Simulation summary

| Formula | Space group | Functional | Threshold energy for direct absorption of 1 per micrometer [eV] | Calculated energy difference ΔE (absorption onset minus band gap) [eV] | Threshold energy for direct absorption of 10 per micrometer [eV] | α_dir(589 nm) [per μm] | Ideal PCE at 0.5 μm absorber thickness (direct transitions only) [%] |
|---|---|---|---|---|---|---|---|
| Cr₂GdLiO₈ | I4̄m2 | r2SCAN shifted to the HSE06 gap | 3.67 | 0.22 | 4.12 | 0.00 | 0.7 |